Simulation summary

| Compound | Symmetry | Functional | Result |
|---|---|---|---|
| Ca₂PtCu₂ intermetallic | Immm | r²SCAN | shear modulus μ 24.5 GPa; Young's modulus 65.9 GPa; ν 0.35; density ρ 6.75 g/cm³; hydrostatic bulk modulus 67.7 GPa; universal elastic anisotropy (AU) 2.7 |
| PdIn6Sn2 | Amm2 | r²SCAN | density of states at the Fermi level with spin-orbit coupling 0.43 per eV per atom |
| Ti₅Co₆In intermetallic | Cmmm | r²SCAN | average net Bader charge per Ti atom 1.35 e; average net Bader charge per Co atom -1.11 e; average net Bader charge per In atom -0.04 e |
| rubidium titanium tin chloride (RbTiSn₂Cl₈) | P1̄ | r2SCAN+U+rVV10 | saturation magnetisation μ_0M_s 0.035 T |
| Nb₂Mn₃Sn intermetallic | P6₃/mmc | r²SCAN | net magnetic moment μ 0.00 μB/atom |
| ScAg8Zn2 | C2/m | r²SCAN | volume per atom 16.9 A^3/atom |
| AgIn₃ intermetallic | R3̄m | r²SCAN | Ag–In nearest-neighbor distance 2.89 Å; NN In–In separation 3.15 Å |
| Pd8B2Sb | C2/m | r²SCAN | Pd–B nearest-neighbor distance 2.25 Å; Pd–Sb nearest-neighbor distance 2.66 Å |
| scandium manganese ruthenium carbide (ScMnRu₂C) | P4/mmm | r²SCAN | reflectance dip wavelength 440 nm; reflectivity at the dip 48 % |
| Pt₃Zn₂Al intermetallic | Cmmm | r²SCAN | shear modulus μ 80.0 GPa; Young's modulus 212 GPa; ν 0.32; density ρ 14.5 g/cm³; hydrostatic bulk modulus 199 GPa; universal elastic anisotropy (AU) 0.38 |
| Cd3ZnCl8 | R-3m | r2SCAN+rVV10 | volume per atom 23.8 A^3/atom |
| cesium sodium thallium iodide (Cs₂Na₃TlI₆) | C2/m | r2SCAN+rVV10 | number of 5p electrons per cesium atom in filled states 6.0; occupied Cs 5p band center relative to the valence band maximum -7.46 eV; number of 6s electrons per thallium atom in filled states 2.0; occupied Tl 6s band center relative to the valence band maximum -3.96 eV; number of 6p electrons per thallium atom in filled states 0.9; number of 5p electrons per iodine atom in filled states 5.6 |
| Ag2InSn | P4/mmm | r²SCAN | unscreened intraband plasma energy 8.53 eV; minimum Drude plasma frequency over polarization directions 7.97 eV; first (lowest) plasmon energy 11.62 eV; −ε′/ε″ (633 nm) 1.5; solar-weighted absorptance of an optically thick sample 19 %; luminous transmittance of a 10 nm thick film 25 % |
| lithium barium uranium oxide (Li₂Ba₂UO₆) | R3̄m | r²SCAN | E above hull 35 meV per atom; cohesive energy 5.67 eV/atom; density ρ 6.29 g/cm³; formation energy with SOC -2.997 eV/atom |
| NaCeS2 | R-3m | r2SCAN shifted to the HSE06 gap | direct optical absorption onset E_onset at 1 μm⁻¹ 2.93 eV; calculated blueshift of the absorption onset from the bandgap 0.02 eV; direct optical absorption onset E_onset at 10 μm⁻¹ 5.29 eV; linear absorption coefficient (direct transitions, 589 nm) 0.00 per μm; maximum theoretical PV efficiency for a 0.5-micrometer-thick absorber (direct absorption only) 5.0 % |
| lanthanum magnesium cobalt germanide (LaMgCo₂Ge₂) | P4mm | r²SCAN | principal EFG component Vzz at the La site -3.50 ×10²¹ V/m²; EFG asymmetry parameter η at the La site 0.00; magnitude of CQ(La) 17.4 MHz; highest nuclear quadrupole resonance frequency of lanthanum 3.74 MHz; principal EFG component Vzz at the Mg site 0.05 ×10²¹ V/m²; EFG asymmetry parameter η at the Mg site 0.00 |
| iron hafnium fluoride (FeHfF₆) | P1̄ | HSE | calculated minimum direct energy gap 4.26 eV; calculated band gap including spin-orbit coupling 4.21 eV |
| RbLuO2 | P63/mmc | r²SCAN | Lu–O nearest-neighbor distance 2.26 Å; Rb–O nearest-neighbor distance 2.88 Å |
| Gd₅Sn₃ intermetallic | P6₃/mcm | r²SCAN | abs(m_spin) on Sn (SOC) 0.16 μ_B; total ms (with SOC) 37.97 μB per formula unit |
| barium platinum hafnium oxide (Ba₂PtHfO₆) | Fm3̄m | r²SCAN | splitting of the top two valence bands 0.00 eV |
| Ca3 N1 Te1 | Pm3̄m | r²SCAN | volume per atom 22.8 A^3/atom |
| radium copper chloride (Ra₂CuCl₆) | P2₁/c | r2SCAN+rVV10 | Cu–Cl nearest-neighbor distance 2.29 Å; Ra–Cl nearest-neighbor distance 3.18 Å |
| B1 Ca1 N3 Sr2 | P4/mmm | HSE | calculated Eg 1.70 eV |
| hafnium zirconium silicide (HfZrSi₄) | Amm2 | r²SCAN | real part of the dielectric function at 633 nm 11; imaginary part of the dielectric constant at a wavelength of 633 nm 25 |